DFT results

Task: estimate the optB88-vdW//rev-vdW-DF2 result for SiF* + H* → HF* + Si* on the silicon-terminated (10-12) surface of TaSi2 (remark: not checked against measurements).
Answer: reaction energy (each species adsorbed separately) 1.49 eV

Q: What does r2SCAN on r2SCAN+rVV10 geometries give for the reaction Si-O + H2O → Si-OH + H-O of one molecule with one Si-O bond in non-crystalline ZrSiO4 (single site picked for low TS energy, d(Si–O) = 1.64 Å, attacked Si coordination 4 O, leaving O coordination 1 Si + 2 Zr, angles to the bond at that O = 100°, 137°) (remark: the same calculation in r2SCAN+rVV10 missed its lab check on reaction energies; a learned potential made the glass; other bonds change too; the search is unsure in glasses with a metal; the attacked bond doesn't fully break)?
A: The reaction energy (from the free gas and the empty glass, negative if favourable) is -0.31 eV.

Task: estimate the rev-vdW-DF2 result for the reaction Mo(NH3)F3* → MoF3* + NH3* on Mo/N-terminated β-Mo2N(001) (remark: this method puts whole depositions too far uphill; the program warned about an electronic state).
Answer: reaction energy (each species adsorbed separately) -0.12 eV

Task: estimate the r2SCAN+rVV10 result for the reaction O-H* + HfCl4 → O-HfCl3* + HCl at a full inhibitor layer of trimethoxy(propyl)silane (bound by Si(nPr)(OMe)3 + H* → SiC5H13O2* + CH4O; 2.0 per nm²) on amorphous TiO2 with 4.1 OH per nm² (1.46 nm² cell) (remark: not checked against measurements; one patch of a glass that a learned potential made).
Answer: reaction energy (from the separated reactants to the separated products) -0.98 eV

Q: What does PBE0-D3(BJ) on r2SCAN+rVV10 geometries give for the reaction Si-O + NH3 → Si-NH2 + H-O of one molecule with one Si-O bond in organosilicate glass (SiCOH) with one methyl group to each Si (modelled as Si22C22O33H66) (at one 1.63 Å bond picked as typical, with the attacked Si bonded to 3 O and 1 C, and the leaving O to 2 Si at an angle of 133° to the bond) (remark: the same calculation in r2SCAN+rVV10 missed its lab check on reaction energies; the glass is a bond-switching model)?
A: The reaction energy (from the free gas and the empty glass, negative if favourable) is 0.61 eV.

Task: estimate the RPBE//rev-vdW-DF2 result for the reaction Al(acac)I* → Al(acac)* + I* on Al/Sc-terminated Al3Sc(111) (acac: acetylacetonate) (remark: this method puts whole depositions too far uphill).
Answer: reaction energy (each species adsorbed separately) -0.57 eV

Task: estimate the r2SCAN+rVV10 result for the reaction Ge-H* + aniline → Ge-NHPh* + H2 on Si0.5Ge0.5(100), with OH on each dimer's Si and H on its Ge, on alternate sides of the row (1.22 nm² supercell) (remark: not checked against measurements; one random arrangement of the alloy).
Answer: reaction energy (from the separated reactants to the adsorbed products) -0.37 eV, reaction energy (from the separated reactants to the separated products) -0.27 eV and desorption energy of the gaseous product 0.10 eV

Task: estimate the r2SCAN+rVV10//rev-vdW-DF2 result for Al(CH3)2ClI* → Al(CH3)ClI* + CH3* on Al-terminated θ-CuAl2(001) (remark: this method puts whole depositions too far uphill).
Answer: reaction energy (each species adsorbed separately) -0.17 eV

Task: estimate the ωB97M-V//r2SCAN+rVV10 result for the reaction Mo(NMe2)3* + H2 → MoH(NMe2)2* + HNMe2 on O-Mo(NMe2)3* on amorphous SiO2 (4.1 OH nm⁻²) formed from Mo(NMe2)4 and O-H* by HNMe2 elimination (1.45 nm² supercell) (remark: not checked against measurements; one patch of a glass that a learned potential made; the slab has a lower form).
Answer: reaction energy (from the separated reactants to the adsorbed products) -0.06 eV

Task: estimate the optB88-vdW//rev-vdW-DF2 result for the dissociation of BHOC(CF3)(CHC(CF3)(O))* into hfac* and BH* on the Rh(211) surface (hfac: hexafluoroacetylacetonate) (remark: not checked against measurements).
Answer: reaction energy (each species adsorbed separately) 0.13 eV

Task: estimate the optB88-vdW//rev-vdW-DF2 result for the loss of one H atom from adsorbed CH3CHC(C)O to the Ru(10-15) surface, leaving CH2CHC(C)O* and H* (remark: not checked against measurements).
Answer: reaction energy (each species adsorbed separately) -0.21 eV

Q: What does rev-vdW-DF2//r2SCAN+rVV10 give for the etch step *CoI + *I → CoI2(g) (the Co is an adatom, and takes I from the terrace) on Co(0001) with 4.8×10¹⁴ cm⁻² I adsorbed on the terrace (0.84 nm² surface cell) (remark: not checked against measurements; another form of the site takes a further ligand with no barrier)?
A: The reaction energy (to the adsorbed product in its lowest form found) is -0.38 eV.

Q: What does RPBE//rev-vdW-DF2 give for the loss of one O atom from adsorbed CH2C(O)CHC(CH2)O to the Mo(111) surface, leaving CH2CCHC(CH2)O* and O* (remark: not checked against measurements)?
A: The reaction energy (each species adsorbed separately) is -0.63 eV.

Task: estimate the HSE06-D3(BJ)//r2SCAN+rVV10 result for the reaction N-H* + SiMe3(NMe2) → N-SiMe3* + HNMe2 (SiMe3(NMe2) = (dimethylamino)trimethylsilane) on Si(100)-(2×1), with one NH2 and one H on each dimer, and every NH2 on the same side of the row (1.18 nm² cell) (remark: not checked against measurements).
Answer: reaction energy (from the separated reactants to the adsorbed products) -0.88 eV, reaction energy (from the separated reactants to the separated products) -0.45 eV and desorption energy of the gaseous product 0.43 eV

Q: What does ωB97M-V//r2SCAN+rVV10 give for the etch step *Al + *OH + HF(g) + HF(g) → *Al-F + HF(g) + H2O(g) (HF turning OH into H2O, with a second HF as the proton's relay) on amorphous Al2O3 surface with an OH density of 7.2 nm⁻² (1.11 nm² surface cell) (remark: not checked against measurements; one patch of a glass that a learned potential made; the surface is metastable, as it has a lower form)?
A: The reaction energy (from the separated reactants to the separated products) is -0.62 eV, the reaction energy (from the separated reactants to the separated products, at the best site found) is -0.70 eV, the reaction energy (from the separated reactants to the adsorbed products, before desorption) is -1.64 eV and the desorption energy of both gaseous products is 1.02 eV.

Task: estimate the r2SCAN+rVV10//rev-vdW-DF2 result for the reaction HCOOH* + Cl* → HCOO* + HCl* on Ir(111) (remark: not checked against measurements).
Answer: reaction energy (each species adsorbed separately) 0.58 eV